Computed values

[rev-vdW-DF2] elementary step Ta(HCl)NCl(ad) → TaNCl(ad) + HCl(ad) on ε-TaN(10-11) terminated by N atoms (remark: this method missed its lab check; a reactant or product has no intact minimum): activation barrier relative to the adsorbed reactant = 0.36 eV
[r2SCAN+rVV10//rev-vdW-DF2] surface reaction CHNH_ads → CH_ads + NH_ads over W(110) (remark: the same calculation in rev-vdW-DF2 missed its lab check): activation barrier relative to the adsorbed reactant = 0.57 eV
[r2SCAN+rVV10//rev-vdW-DF2] Cl–H bond scission of HCl* to Cl* + H* over the Si termination of Mo3Si(110) (remark: the same calculation in rev-vdW-DF2 missed its lab check; the saddle is mainly another motion than the bond's breaking): activation barrier relative to the adsorbed reactant = 0.06 eV, energy of the activated complex relative to the reactant in the gas phase = -0.26 eV
[rev-vdW-DF2] elementary step cyclo[C(CHCH)CCCHCHCH]* → cyclo[C(CHC)CCCHCHCH]* + H* on the Mo(321) surface (remark: this method missed its lab check): activation barrier relative to the adsorbed reactant = 0.44 eV
[optB88-vdW//rev-vdW-DF2] reaction Rh(C2H4)2(acac)* → Rh(C2H4)(acac)* + C2H4* on Rh(211), acac: acetylacetonate (remark: the same calculation in rev-vdW-DF2 missed its lab check; DFT didn't follow the whole path): activation barrier relative to the adsorbed reactant = 0.30 eV, energy of the activated complex relative to the reactant in the gas phase = -2.46 eV
[RPBE//rev-vdW-DF2] the reaction SiH2Cl* → SiH2* + Cl* on Si-terminated C54-TiSi2(111): activation barrier relative to the adsorbed reactant = 0.09 eV
[optB88-vdW//rev-vdW-DF2] the reaction cyclo[C(CH2CH3)(SiCl)CHCHCHCH]* → (EtCp)* + SiCl* on Si-terminated IrSi(011) (axes b < a < c) (remark: the same calculation in rev-vdW-DF2 missed its lab check): activation barrier relative to the adsorbed reactant = 0.58 eV
[optB88-vdW//rev-vdW-DF2] *CH2CHC → *CHCHC + *H on t-MoSi2(112) (tetragonal phase, Si-terminated) (remark: the same calculation in rev-vdW-DF2 missed its lab check): activation barrier relative to the adsorbed reactant = 1.55 eV
[optB88-vdW//rev-vdW-DF2] CH3NH2* → CH3NH* + H* on Ni/Si-terminated NiSi(111) (remark: the same calculation in rev-vdW-DF2 missed its lab check): activation barrier relative to the adsorbed reactant = 0.78 eV, energy of the activated complex relative to the reactant in the gas phase = -0.67 eV
[r2SCAN+rVV10//rev-vdW-DF2] dissociation of adsorbed MoO(OH) into adsorbed MoO and OH on the Si-terminated Mo5Si3(110) surface (remark: the same calculation in rev-vdW-DF2 missed its lab check; only an estimate, as no saddle converged): activation barrier relative to the adsorbed reactant = 0.51 eV
[rev-vdW-DF2] loss of I from Al(CH3CH(CH2)CH3)2I* to form Al(CH3CH(CH2)CH3)2* + I* on the Al-terminated (110) facet of γ-phase TiAl (remark: this method missed its lab check; only an estimate, as no saddle converged): activation barrier relative to the adsorbed reactant = 0.03 eV, energy of the activated complex relative to the reactant in the gas phase = -1.51 eV
[rev-vdW-DF2] *CH2CCH2 → *CH2CCH + *H on RuAl(100) (Al-terminated) (remark: this method missed its lab check): activation barrier relative to the adsorbed reactant = 1.31 eV, energy of the activated complex relative to the reactant in the gas phase = -0.46 eV
[r2SCAN+rVV10//rev-vdW-DF2] *CNH → *CN + *H on Al3Ta(110) (Al-terminated) (remark: the same calculation in rev-vdW-DF2 missed its lab check): activation barrier relative to the adsorbed reactant = 1.08 eV
[rev-vdW-DF2] the reaction Al(CH3)3* → Al(CH3)2* + CH3* on Al/Ni-terminated NiAl(110) (remark: this method missed its lab check): activation barrier relative to the adsorbed reactant = 0.13 eV, energy of the activated complex relative to the reactant in the gas phase = -0.78 eV
[RPBE//rev-vdW-DF2] reaction Mo((CH3)3CN)2(N(CH3)2)N* → Mo((CH3)3CN)2N* + N(CH3)2* on Mo/N-terminated β-Mo2N(001) (remark: the program warned about an electronic state): activation barrier relative to the adsorbed reactant = 0.57 eV
[optB88-vdW//rev-vdW-DF2] the reaction cyclo[CH2CHCHCHCHCH]* → C6H6* + H* on Ir(211) (remark: the same calculation in rev-vdW-DF2 missed its lab check): activation barrier relative to the adsorbed reactant = 0.69 eV